When Ga3AlSeTe5(010) surface (Cm) (8.3 Å thick) is calculated with HSE06, the ionization potential (IP) is 5.87 eV.
We ran optPBE-vdW on Pt2ZnGa2 (P4/mbm) (remark: doubtful: it includes the strain energy of another functional's geometry) and found that its E_form is -0.45 eV/atom.
When a neutral vacancy on the La sublattice (next to 3 Sb and 3 Te) in La8SnSb3Te4 (R-3m) (supercell of 32 atoms) is calculated with r2SCAN, the average outward displacement of the defect's nearest neighbors is 0.019 Å and the maximum host-atom displacement is 0.072 Å.
We ran PBEsol on BaGa3 (P63/mmc) and found that its electronic DOS in a window of about ±0.2 eV centered on the Fermi energy is 0.563 states/eV per atom.